First-principles data

bixbyite In2O3 (Ia-3), substitutional Sc impurity at the In site (Sc_{In}), charge +1, spin 1/2, on the In site with 6 O at a mean 2.19 Å, about C1 symmetry, nucleus: In with 6 O at 2.14 to 2.35 Å, 2.35 Å from the atom with the most spin, mean of 2 alike; hybrid DFT (HSE06); quadrupolar coupling constant CQ of ¹¹⁵In: 179 MHz; ηQ: 0.40; Voronoi spin population of the atom: -0.002 electrons; s-orbital spin population in the atom's PAW sphere: -0.002 electrons; p-projected spin magnetization within the atom's PAW sphere: -0.002 electrons; d contribution to the site's PAW-sphere spin magnetisation: 0.001 electrons
Rh4 cluster adsorbed on clean AlN(10-10), most stable cluster geometry obtained, surface reaction not included; HSE06+D3(BJ)//r2SCAN+rVV10 (remark: the same calculation in r2SCAN+rVV10 missed its lab check; a larger cell may hold a lower, longer shape); average adatom–adatom binding energy per atom of the cluster, isolated-adatom reference (positive = attractive): 0.49 eV; cohesive energy per atom of the adsorbed cluster, including its bonding to the surface, vs. free atoms (positive = bound): 3.68 eV; binding energy relative to separate adsorbed clusters of 2 and 2 atoms (positive if bound): 0.46 eV
alpha-quartz SiO2, substitutional Fe impurity at the Si site (Fe_{Si}), charge -2, spin 2, about C2 symmetry, nucleus: Fe with 4 O at 1.95 Å, part of the defect and with the most spin; r2SCAN on HSE06 geometries; Voronoi spin population of the atom: 3.647 electrons
ZnSe (F-43m), coherent twin boundary on (111), a rotation twin, under 2% tensile biaxial strain in the plane; DFT (r2SCAN) (remark: not checked against measurements); fault energy per unit area: 11.8 mJ/m²
4H-SiC, substitutional Pt impurity at the C site (Pt_{C}), 4H structure, k site of the C sublattice, defect charge +2, 1e20 defects per cm³, phonon-carrier scattering excluded; PBEsol (partly with r2SCAN force constants) + T-matrix and Boltzmann transport (remark: the same calculation in r2SCAN missed its lab check on dopants that give free carriers; from a small supercell, whose images affect the defect strongly); mean inverse phonon lifetime at 2 THz from the defect mass difference alone: 6.2 ns⁻¹; mean inverse phonon lifetime at 3 THz from the defect mass difference alone: 99 ns⁻¹; mean inverse phonon lifetime at 4 THz from the defect mass difference alone: 820 ns⁻¹; mean inverse phonon lifetime at 6 THz from the defect mass difference alone: 110 ns⁻¹; mean inverse phonon lifetime at 8 THz from the defect mass difference alone: 59 ns⁻¹; mean inverse phonon lifetime at 12 THz from the defect mass difference alone: 87 ns⁻¹
W substituting for Mo adjacent to V_Te in free-standing monolayer 2H-MoTe2; hybrid DFT (HSE06); lowest-energy charge state for a mid-gap Fermi level: 0.00 e; maximum stable charge state: 0.00 e; minimum stable charge state: -1 e
Mo solute at the Σ9 (221)[1-10] STGB in fcc Cu, replacing Cu, 1.3 solute atoms per nm²; LDA + Landauer transport (remark: the same calculation in r2SCAN missed its lab check on pure metals' clean boundaries; what a magnetic solute adds depends strongly on the functional; the functionals differ on the solute's moment; may not be converged; its magnetic state is unsure); change in specific resistance relative to the clean grain boundary: 0.313 fΩ m²; resistance–area product (RA): 0.556 fΩ m²; mean electron reflectance: 38.8 %; Landauer conductance divided by cross-sectional area: 0.6977 ×10¹⁵ S/m²
first transition state in the aqueous cleavage of the Si-N bond of Si(NH2)2(OH)-NHSiH3 (a cluster model of silicon nitride) by two HF, 3 further explicit waters, etchant at 1 mol/L, its parts already together, associative path; at this point: Si-F forms; B3LYP-D4/C-PCM; Si(central)–N(leaving) bond length: 1.700 angstrom; imaginary frequency magnitude: 128 cm⁻¹; r(Si–F, forming): 2.346 angstrom; entering group–reaction centre–leaving group angle: 79 deg